[HISS] NbW₅Mo₄ [P4/mmm], (110) surface plane, 4.5 Å thick film: density of states within about 0.2 eV of the Fermi level = 0.882 states/eV per atom
[DFT (r2SCAN)] Sc₂Zr₃Zn₂ [R3m], (112̄0) surface plane, 7.2 Å thick film: density of states within about 0.2 eV of the Fermi level = 1.202 states/eV per atom
[DFT-PBEsol] HfTiZnGa [I-4m2] (remark: without LO-TO splitting): top optical phonon = 247 cm⁻¹
[PET-OMat-S+D3(BJ) (machine-learned potential)] HfTiSnS₆ [P3m1], neutral vacant S site (site 1 of 6), 36-atom simulation cell, with respect to the elemental phases: defect formation energy = 2.18 eV
[SevenNet-0 (machine-learned potential)] Pd8Cu2In [C2/m]: volume = 15.4 Å³ per atom
[DFT (r2SCAN)] Ag₂SbAlTe₄ [I4̄], Ag-site Zn (site 2 of 2), substitution level 1/10: substitution energy = 0.09 eV
[PBEsol+DMFT] Mo3VSe8 [P-6m2]: largest lasting moment of a d shell in the paramagnet = 0.594 μB, largest instantaneous moment of a d shell = 1.879 μB
[DFT (r2SCAN)] MgYAu2Zn2 [P-3m1], (11-20) surface, 8.9 Å film: surface energy = 1.22 J/m²